Task: estimate the PBEsol+DMFT result for HfTiZn2 (P4mm).
Answer: largest lasting moment of a d shell in the paramagnet 0.261 μB, largest instantaneous moment of a d shell 1.675 μB and mass enhancement of the quasiparticles 1.170

Q: What does PBEsol+DMFT give for Mn3ZnS2Te2 (Pm) (+2.4% shear strain between [001] and [010])?
A: The largest lasting moment of a d shell in the paramagnet is 4.825 μB and the largest instantaneous moment of a d shell is 4.843 μB.